{"compound": "Cu1 Fe2 Se4", "space_group": "C2/m", "method": "DFT (r2SCAN)", "remark": "doubtful; without LO-TO splitting", "highest zone-center phonon [cm⁻¹]": 246}